Calculated properties

1. single Ni-for-Mo substitution 0.1 Å deep in the Mo/Si-terminated (110) slab of tetragonal MoSi2: rev-vdW-DF2 height of the nickel atom over the uppermost atoms of the pristine surface -0.39 Å, off-site displacement of Ni 0.29 Å, r(Ni–nearest Si) 2.33 Å, Bader charge on Ni -0.40 e, largest atomic displacement in the host lattice 0.07 Å
2. the reaction Ir(MeCp)(cod)* → Ir(cyclo[C(CH2)CHCHCHCH])(cod)* + H* on Ir(111) precovered with 0.6 (MeCp) per nm², 1.61 nm² cell, cod: 1,5-cyclooctadiene: rev-vdW-DF2 d_TS(C-H), breaking bond 1.43 Å, imaginary frequency of the transition state (magnitude, rigid slab) 807 cm-1, net charge on the adsorbate at the saddle point (Bader partitioning) 0.26 e, ZPE(TS) − ZPE(reactant state) -0.09 eV
3. fcc Rh(100) with one adsorbed Si atom per cell, 116 Å² surface cell: LAK + Boltzmann transport (remark: the same calculation in r2SCAN missed its lab check) non-specularity 1 − p of electron scattering (0 if specular) 0.544, one surface's contribution to (ρ − ρ_0)d in a thick film 3.59 μΩ cm nm, diffuse scattering cross section per defect 12.1 Å², surface-defect resistivity increase times thickness, referred to the clean surface, per 1 nm⁻² of defects 0.80 μΩ cm nm
4. cubic Sc2O3 (Ia-3), antimony at the scandium position (Sb_{Sc}), substitutional site 8a, coordination number 6 with O ligands, mean bond length at the site 2.12 Å: DFT-HSE06 nearest-neighbour distance d_NN of Sb (neighbour: O), charge +2 1.99 Å, magnitude of the Sb displacement from its lattice site for defect charge +2 0.00 Å, nearest-neighbour distance d_NN of Sb (neighbour: O), charge 0 2.13 Å, magnitude of the Sb displacement from its lattice site for defect charge 0 0.15 Å
5. clean Mo(110), reaction Mo(CO)6 → Mo(CO)5* + CO*, lateral cell area: 1.12 nm²: r2SCAN+rVV10 (remark: not checked against measurements) energy change from isolated reactants to adsorbed products, surface annealed -5.92 eV
6. amorphous Ta2O5 with 4.7 OH per nm², reaction O-H* + MoO2Cl2 → O-MoO2Cl* + HCl, 1.27 nm² cell: r2SCAN+rVV10 (remark: one patch of a glass that a learned potential made; other bonds change too; the slab has a lower form) Mo–O bond length of the newly formed bond in the product 1.81 Å
7. the gas-phase ion-pair formation e⁻ + Ti(OMe)3 → Ti(OMe)2⁺ + OCH3⁻ + e⁻: ωB97M-V//ωB97X-D3(BJ) (remark: not checked against measurements) thermochemical threshold at 0 K 9.43 eV
8. interstitial H near the a-Al2O3/a-SiO2 interface, amorphous SiO2 layer, 3.5 Å away from interface 2, bonded to 1 oxygen when the charge is +1 and to 2 aluminum when it is -1: TASK (remark: one site in one model; not converged with the cell's size; its depth differs with its charge; the same calculation in HSE06 missed its lab check) +1/-1 trap level above the valence band edge of amorphous Al2O3 2.85 eV
9. F occupying the oxygen site in a-InGaZnO4 cooled from the melt at 270 K/ps, charge -1, as a fluoride ion, with two electrons trapped near it, with F bonded to Ga at 1.92 Å, In at 2.22 Å, Zn at 2.25 Å: DFT-r2SCAN (remark: a learned potential made the glass; in a larger cell the conduction band may take its electrons) highest local vibrational mode frequency of the defect (harmonic, frozen host) 436 cm-1, Bader charge q_Bader of that F -0.81 e
10. c-BN, carbon at the boron position (C_{B}), neutral charge state, 1 unpaired electron, defect concentration 1 × 10²⁰ cm⁻³: PBEsol (partly with r2SCAN force constants) + T-matrix and Boltzmann transport (remark: the same calculation in r2SCAN missed its lab check; leaves out scattering by the defect's spin or reorientation) mean phonon-defect scattering rate τ⁻¹ at 3 THz from the mass perturbation V_M alone 0.00021 ns⁻¹, mean phonon-defect scattering rate τ⁻¹ at 4 THz from the mass perturbation V_M alone 0.00070 ns⁻¹, mean phonon-defect scattering rate τ⁻¹ at 6 THz from the mass perturbation V_M alone 0.0038 ns⁻¹, mean phonon-defect scattering rate τ⁻¹ at 8 THz from the mass perturbation V_M alone 0.014 ns⁻¹, mean phonon-defect scattering rate τ⁻¹ at 12 THz from the mass perturbation V_M alone 0.098 ns⁻¹, mean phonon-defect scattering rate τ⁻¹ at 16 THz from the mass perturbation V_M alone 0.48 ns⁻¹
11. an adlayer of OH on Al/Rh-terminated RhAl(110), 1.01 nm² cell: rev-vdW-DF2 (remark: not checked against measurements; the surface itself rearranges; may be far too high, as forms that rebuild the surface were set aside) integral formation energy per adsorbate at 15.8 nm⁻², H2O(g)/H2(g) references -0.61 eV
12. AlMeCl2 adsorbed on bare CoSi2(111), ending in a Si-Co-Si trilayer, coverage 0.91 per nm², reacted: split into AlCl2 (on Co) and CH3 (on Si), 1 Al-C bond opened: rev-vdW-DF2 (remark: not checked against measurements; counts from the monomer, though the vapour can be largely dimers; other products may be lower) reactive adsorption energy from the gas (negative if exothermic) -1.89 eV
13. α-quartz SiO2 (P3221), interstitial B, charge +2, spin 1/2, about C1 symmetry, nucleus: O with 2 Si at 1.61 to 1.62 Å, 3.14 Å from the atom with the most spin: r2SCAN on HSE06 geometries (remark: this charge is never the stable one; in a test radical the isotropic part was over 25% off the all-electron value) a_iso(¹⁷O) -17.7 MHz, anisotropic ¹⁷O hyperfine coupling constant b (A∥ = a + 2b) -2.37 MHz
14. AlCpCl2 adsorbed on Al-terminated γ-TiAl(110): detailed balance with unit sticking on r2SCAN+rVV10//rev-vdW-DF2 (remark: the same calculation in rev-vdW-DF2 missed its lab check on binding energies; the slab's lower magnetic state isn't used) desorption rate constant at 200 °C, log10(k/s⁻¹) -3.4, desorption rate constant at 300 °C, log10(k/s⁻¹) 0.2, desorption rate constant at 400 °C, log10(k/s⁻¹) 2.7
15. amorphous Si40C44H60 (SiC:H, [H] = 42 at.%), reaction Si-CH3 + H2 → Si-H + CH4 of one molecule with one Si-CH3 bond, at one 1.88 Å bond picked for a low transition state and for a low product, with the attacked Si bonded to 2 C and 2 Si, and the leaving C to 3 H and 1 Si at angles of 108°, 109° and 114° to the bond: PBE0-D3(BJ) on r2SCAN+rVV10 geometries (remark: the same calculation in r2SCAN+rVV10 missed its lab check on reaction energies; the glass is a bond-switching model) energy of reaction (referenced to the free gas and pristine glass, with the byproduct desorbed to the gas phase, negative when favorable) -0.47 eV
16. clean Ge0.875Sn0.125(001)-2×1, strained to the lattice of Ge (−1.9%), reaction BH3(g) → BH2* + H* (dissociative adsorption) at the two atoms of one dimer (bare Ge and bare Ge), 2.56 nm² cell: RPBE//r2SCAN+rVV10 (remark: r2SCAN+rVV10 missed its lab check on barriers; one random arrangement of the alloy; other bonds change too) reverse barrier 0.15 eV
17. entrance-channel complex for gas-phase formation of Al(SiClF2)Cl2 from AlCl3 and SiF2 by insertion, singlet state: PW6B95-D3(BJ)//ωB97X-D3(BJ) (remark: not checked against measurements) enthalpy relative to the separated reactants at 298 K -87.8 kJ/mol
18. TaSi2(s) formation via TaI5(g) + 13/4 SiH4(g) → TaSi2(s) + 5/4 SiI4(g) + 13/2 H2(g): rev-vdW-DF2 (remark: this method missed its lab check, putting depositions too far uphill) reaction energy without zero-point or thermal corrections -1.76 eV, free energy change of the reaction at 200 °C, 1 bar of each gas -3.59 eV, free energy change of the reaction at 300 °C, 1 bar of each gas -3.93 eV, free energy change of the reaction at 400 °C, 1 bar of each gas -4.29 eV
19. amorphous In-Ga-O with In:Ga = 1:1, O atom (neighbours In at 2.09 Å (which has 6 O), In at 2.11 Å (6 O), In at 2.24 Å (5 O), In at 2.26 Å (6 O); 3.19 Å from the defect) at an O vacancy (charge +2; the missing O was bonded to 1 In and 2 Ga; nearest metals Ga at 1.9 Å, In at 2.5 Å, Ga at 2.7 Å, In at 3.4 Å and Ga at 3.5 Å): LAK ΔSCF on r2SCAN geometries (remark: not checked against measurements; a learned potential made the glass; includes a lasting rearrangement of the glass; without the cell's charged background, about 0.2 eV higher per unit of positive charge) E_B(O 1s) − ⟨E_B(O 1s, defect-free film)⟩ 0.08 eV
20. 4H-SiC (P63mc) with Sn on 6.25% of the C sites (3.0×10²¹ cm⁻³), periodic array of neutral dopants, site beside 4 Si (hexagonal), at the undoped r2SCAN lattice, site symmetry 3m, no spin-orbit coupling: DFT-r2SCAN (remark: not checked against measurements; another form is close in energy, and other methods may prefer it; the doped cell is a semimetal) computed mean energy of the third-lowest impurity band in the gap (above the valence band edge) 2.52 eV, computed bottom of the third-lowest impurity band in the gap (above the valence band edge) 2.34 eV, computed top of the third-lowest impurity band in the gap (above the valence band edge) 3.04 eV, filling of the third-lowest impurity band in the gap 17 %, share on Sn of the third-lowest impurity band in the gap 34 %, share on Sn's neighbors of the third-lowest impurity band in the gap 24 %
21. 6-cation-layer α-Ga2O3(0001) slab (corundum, R-3c) in vacuum, indexing cell 5.0 Å × 5.0 Å × 13.4 Å, H2O uptake of 1 per 22 Å² per side: r2SCAN+rVV10 (remark: not checked against measurements) layer-resolved ECoN averaged over both slab faces, cation layer 1 from the surface 4.8, layer-resolved ECoN averaged over both slab faces, cation layer 2 from the surface 5.7, layer-resolved ECoN averaged over both slab faces, cation layer 3 from the surface 5.7
22. antipolar orthorhombic (Pbca) Hf0.5Zr0.5O2 doped with 6.25 cat.% Sm, charge-compensated by oxygen vacancies on 1.56% of the O sites, zero pressure, one Hf15Zr15Sm2O63 SQS: HSE06 on r2SCAN+rVV10 geometries (remark: not checked against measurements; 4f levels left out) computed electronic band gap (counting any defect levels) 5.02 eV
23. cubic InP (F-43m), interstitial magnesium (Mg_{i}), charge state +2, free-carrier scattering neglected, defect concentration 1 × 10²⁰ cm⁻³, T = 300 K, RTA: HSE06 (partly with r2SCAN force constants) + T-matrix and Boltzmann transport (remark: the same calculation in r2SCAN missed its lab check on dopants that give free carriers; the defect's scattering is probably a little low) frequency at which the cumulative κ_L reaches 50% of its total 1.2 THz, phonon MFP at 50% thermal conductivity accumulation 750 nm
24. gaseous ReCl: PBE0-D3(BJ) (remark: a ground state's spin is unsure) Re-Cl bond length (central atom to ligand) 2.178 Å, q(Re) of the central atom, IAO 0.28 e, QTAIM atomic charge q(Re) at the central atom 0.47 e
25. α-Al2O3 (R-3c), Re on Al's site, with the pure elements as reservoirs: rev-vdW-DF2 with HSE06 band edges (remark: not checked against measurements) formation energy (E_F = E_g/2) 7.66 eV, equilibrium charge state for a mid-gap Fermi level 1 e
26. amorphous In-Ga-Zn oxide (In:Ga:Zn = 1:3:6), O atom (of a hydroxyl; neighbours Ga at 1.89 Å (which has 4 O), Zn at 2.06 Å (4 O); H at 0.965 Å; 0.97 Å from the defect) at interstitial H (charge +1; as a hydroxyl; nearest metals Ga at 2.4 Å, Zn at 2.6 Å, Zn at 2.7 Å, Zn at 2.8 Å and Ga at 3.2 Å), 1 eV broadening, energy scale calibrated to ZnO's measured peak: r2SCAN with half a core hole (remark: such values missed their lab check; a learned potential made the glass) O K-edge absorption onset at a cross section of 0.25 Mb 533.92 eV, centre of gravity of the oxygen K-edge X-ray absorption spectrum over 528–548 eV 540.24 eV, energy of the 1st of 2 peaks in the oxygen K-edge X-ray absorption spectrum 538.3 eV, position of the 2nd of 2 oxygen K-edge absorption peaks 542.4 eV
27. gas-phase reaction Cu(dmap)2 + H2 → CuH(dmap) + Hdmap, dmap: 1-dimethylamino-2-propoxo: transition-state theory on ωB97M-V//PBE0-D3(BJ) (remark: not checked against measurements; the saddle lies below the separated products; oxidative addition wasn't searched) log10 of the pseudo-first-order rate constant in s⁻¹ at 100 Pa of co-reactant and 200 °C -8.1, log10 of the pseudo-first-order rate constant in s⁻¹ at 100 Pa of co-reactant and 300 °C -6.0, log10 of the pseudo-first-order rate constant in s⁻¹ at 100 Pa of co-reactant and 400 °C -4.6
28. P occupying an interfacial Si site in the coincidence-matched Si-terminated CoSi2(111)/Ru(0001) heterostructure, one solute per 0.86 nm² of interface, lattice-matched at 7:13 surface cells with a 5.2° twist, mismatch strain of 2% and 2% taken up by Ru: DFT-PBEsol (remark: not checked against measurements; an idealized interface, with no sites tried inside the Ru) solute binding energy at the most stable site relative to a substitutional site in bulk CoSi2, negative if bound -0.40 eV
29. isolated neutral Al–Te diatomic system, lowest-lying state found, measured from the free-atom dissociation limit: scalar-relativistic CCSD(T) (remark: not checked against measurements; less sure, as one determinant describes the pair poorly) E_int at R = 0.5 Å 1279.4 eV
30. extra O atom at an interstitial site inside free-standing monolayer BiOCl: r2SCAN+rVV10 + spin-orbit coupling (remark: the same atoms are lower as another defect; one charge is never the lowest in HSE06 (negative U); such values missed their lab check) (2+/+) charge transition level above the VBM 0.12 eV, (2+/+) charge transition level below the CBM 2.73 eV, absolute (+2/+1) transition level (vacuum level = 0) -7.62 eV, (+/0) charge transition level above the VBM 0.34 eV, donor ionization energy (+/0) 2.51 eV, absolute (+1/0) transition level (vacuum level = 0) -7.40 eV
31. amorphous Ga-Zn-O with Ga:Zn = 5:1, Zn atom (bonded to 4 O; 3.64 Å from the defect) at an O vacancy holding one H (charge -1; as H on metal; the missing O was bonded to 3 Ga; nearest metals Ga at 1.3 Å, Ga at 2.0 Å, Ga at 2.4 Å, Ga at 3.0 Å and Ga at 3.5 Å): HSE06 on r2SCAN geometries (remark: such values missed their lab check; a learned potential made the glass; metals trap two of the electrons, and in HSE06 such forms are almost never as stable as charge +1) electric quadrupole interaction constant C_Q(⁶⁷Zn) 38.4 MHz
32. Si(111) bearing one H per top Si atom, following adsorption of 2.6 HCl per nm², lateral cell area of 1.15 nm²: r2SCAN+rVV10 (remark: a rebuilt layer, which a real surface needn't reach) avg. Bader partial charge prior to modification, surface Si binding 1 added H -0.01 e, mean net atomic charge (Bader) after modification, surface Si with 1 added H neighbors 0.65 e, initial mean bond distance to back-bonded Si neighbours, intact bonds, for surface Si that takes up 1 added H 2.351 Å, average length of the unbroken Si–Si back bonds after surface modification, for surface Si atoms with 1 added H attached 2.338 Å